Simulation summary

According to r2SCAN+rVV10 with HSE06 band edges, P6/mmm YCu5(0001) on F-43m BeS(110) (remark: this method failed a lab check: a barrier's change between two metals on one substrate) has an n-SBH of 1.39 eV and a p-SBH of 2.69 eV. At the r2SCAN+rVV10 with HSE06 band edges level, Fm-3m Al(100) on I4/mmm Ca4As2O(001) (remark: this method failed a lab check: a barrier's change between two metals on one substrate) shows an n-SBH of 0.732 eV and a p-SBH of 1.13 eV. At the an optimally tuned hybrid with spin-orbit coupling level, MgGeP2 in I-42d shows a theoretical band-gap energy of 2.24 eV. Experiment gives MgGeP2 (sphalerite, F-43m) a band gap of 2.0 eV. At the r2SCAN+rVV10 with HSE06 band edges level, KPrO2 (10-14) on monoclinic BiVO4 (010) (remark: 4f levels left out) shows a valence band offset Ev(KPrO2) − Ev(BiVO4) of 0.765 eV and a conduction band offset Ec(KPrO2) − Ec(BiVO4) of 2.65 eV. At the r2SCAN+rVV10 level, BaTe (100) covered by Si2CN4 (100) shows a work of separation of 0.524 J/m^2, a shortest nearest-neighbor distance across the interface of 2.64 Å and an interface dipole (ID) of 1.05 eV. At the r2SCAN+rVV10 level, DyH2 (110) covered by Nb5Si3 (110) shows a work of separation of 2.28 J/m^2, a shortest nearest-neighbor distance across the interface of 1.95 Å and a work function of Nb5Si3 minus that of DyH2 of 2.21 eV. At the r2SCAN+rVV10 level, Sc2Si2O7 (010) covered by HoRh (111) shows a shortest nearest-neighbor distance across the interface of 2.21 Å and an interface dipole (ID) of 0.945 eV. According to r2SCAN+rVV10 with HSE06 band edges, the Hf5Te4 (100)/rhombohedral Ga2O3 (01-12) interface (remark: this method failed a lab check: a barrier's change between two metals on one substrate) has an n-SBH of 0.606 eV and a p-SBH of 4.03 eV.